DFT results

Crystal	Space group	Case	Method	Remark	γ_surf [J/m2]
L10 MnIr	-	(100) slab	r2SCAN	-	2.67
Pt2ZnAl	P4/mmm	(103) surface	r2SCAN	-	1.30
Zr2Al	I4/mcm, no. 140	(001) slab	r2SCAN	-	1.88
Zn8In7Al8SbO32	C2/m, no. 12	(110) slab	r2SCAN	-	1.28
Na2PdS2	Cmc2_1, no. 36	(021) slab	r²SCAN+rVV10	-	0.55
RuNbO4	I4_1md, no. 109	(100) slab	r2SCAN	-	1.08
CoBe3	I4/mmm	(001) surface	r2SCAN	-	2.68
AgHgBr3	C2/m, no. 12	(130) slab	r²SCAN+D4	perhaps lowered by a distortion	0.15
ordered GaSb0.25As0.75	P-43m, no. 215	(100) slab	r²SCAN+rVV10	-	0.99
Nb4Ru	C2/m	(111) surface	r2SCAN	-	2.40
ZnGaAlS4	I-4	(103) surface	r2SCAN	-	0.71
CoSn15Te16	P1, no. 1	(010) slab	r²SCAN+rVV10	-	0.41
W2Al	P4_2/mnm, no. 136	(101) slab	r2SCAN	-	2.93
Sc5Ge4	Pnma	(010) surface	PBEsol	-	1.32
SrPdGa3	Cmcm, no. 63	(110) slab	PBEsol	-	0.98
NbP	P-6m2, no. 187	(11-22) slab	r²SCAN+rVV10	-	2.61
In2TeS2	I41md	(211) surface	r2SCAN	may be polar	0.44
InNbTeO5(TeO3)	Pca2_1, no. 29	(001) slab	r²SCAN+rVV10	-	1.03
Zr5CuSb3	P6_3/mcm, no. 193	(21-30) slab	r2SCAN	-	1.43
sudburyite (PdSb)	-	(10-11) slab	r²SCAN+rVV10	-	1.02
ordered Cd0.5Zn0.5SiAs2	I-4, no. 82	(101) slab	r2SCAN	-	0.72
nickeline (NiAs)	P63/mmc	(11-22) surface, no spin	r²SCAN+rVV10	-	1.26
Nb5Te4	I4/m	(100) surface	r2SCAN	perhaps lowered by a distortion	0.36
Cu2InBSe4	I-4	(110) surface	r2SCAN	-	0.35
HgCdSbBr	Pmma, no. 51	(001) slab	r²SCAN+rVV10	-	0.18
SrRh4Zn8	I4/mmm, no. 139	(101) slab	r2SCAN	-	1.33
BaAg2GeS4	I-42m, no. 121	(100) slab	r2SCAN	-	0.36
Ta2Nb3O12	Pbcn, no. 60	(100) slab	r2SCAN	-	0.61
Pd9ZnSb2	P4/mmm, no. 123	(001) slab	PBEsol	-	1.55
ScRhSb	F-43m, no. 216	(110) slab	r2SCAN	-	1.29
Ca3Zn3Ga2	Cmcm	(041) surface	r2SCAN	-	0.76
CuGe2As3	Cc, no. 9	(100) slab	r2SCAN	-	0.74